Within DFT (PBEsol), the (100) surface of RuNiSi2 (space group Pmn21) (6.0 Å film) is found to have a specific surface energy of 2.27 J/m^2.
Within DFT (PBEsol), the (001) surface plane of BaMoS4 (barium molybdenum sulfide) (space group I4_1/a) (8.1-Å-thick slab) is found to have a specific surface energy of 0.17 J/m^2.
the (11-20) ordered ZnSe0.4Te0.6 surface (space group R3m) (8.4-Å-thick slab) was studied in PBEsol+U (remark: doubtful: it includes the strain energy of another functional's geometry), where its specific surface energy equals 0.33 J/m^2.
Within DFT (PBEsol), the (11-20) surface plane of molybdenum monophosphide (MoP) (space group P-6m2) (4.8-Å-thick slab) is found to have a specific surface energy of 2.55 J/m^2.
the (11-20) CdSiCTe surface (space group P3m1) (3.9-Å-thick slab) was studied in PET-OMat-S (machine-learned potential), where its specific surface energy equals 0.28 J/m^2.
Within r2SCAN meta-GGA, the (11-20) InGaSbAs surface (space group R3m) (8.8-Å-thick slab) is found to have a specific surface energy of 0.37 J/m^2.
the (001) intermetallic In6Al surface (space group C2/m) (9.4-Å-thick slab) was studied in PET-MAD-S 1.6 (machine-learned potential), where its specific surface energy equals 0.40 J/m^2.
Within PET-OMat-S (machine-learned potential), the (11-20) surface plane of WAlN2 (tungsten aluminum nitride) (space group P3m1) (9.0-Å-thick slab) is found to have a specific surface energy of 1.52 J/m^2.
Within DFT (PBEsol), the (100) intermetallic Ni2Cu3 surface (space group C2/m) (7.2-Å-thick slab) is found to have a specific surface energy of 2.40 J/m^2.
the (100) MnP-type nickel monogermanide surface (10.5-Å-thick slab) was studied in DFT-LDA, where its specific surface energy equals 2.20 J/m^2.
Within DFT (PBEsol), the (010) surface of MgV2O6 (space group C2/m) (5.2 Å film) is found to have a specific surface energy of 0.41 J/m^2.
the (11-20) ordered Mg0.5Zn0.5Se surface (space group P3m1) (8.3-Å-thick slab) was studied in revPBE+D3 (remark: doubtful: it includes the strain energy of another functional's geometry), where its specific surface energy equals 0.59 J/m^2.